Computed values

PBEsol ΔSCF on r²SCAN+rVV10 geometries gives a Ga atom (in Cl2Ga; bonded to 2 Cl, and to 2 O of the surface) of reacted GaCl3 (split into Cl2Ga (on O) and Cl (on Zn)) on a-InGaZnO4 with OH coverage of 6.9 nm⁻² (surface coverage 0.86 nm⁻²) (remark: its lab check passed, but had no case like this; one small patch, and a learned potential made the glass; the surface is metastable, as it has a lower form; other products may be lower) a core-level Ga 2p3/2 binding-energy shift (relative to the substrate's own line) of 1.63 eV.
HSE06 ΔSCF on r²SCAN geometries predicts that C on Si's site next to a vacancy of O in α-quartz SiO2 (space group P3221) (charge +2, atom: O with 3 Si at 1.77 to 1.81 Å, 1.8 Å from the defect) (remark: such values missed their lab check; an unsure alignment) has a core-level O 1s binding-energy shift (relative to the perfect crystal) of 3.55 eV.
CCSD(T) with measured sublimation enthalpies predicts that the reaction Ru(cymene)(chd)(g) + 16 O2(g) → Ru(s) + 16 CO2(g) + 11 H2(g) (chd: 1,3-cyclohexadiene, cymene: p-cymene) has a reaction enthalpy at 298 K of -66.79 eV.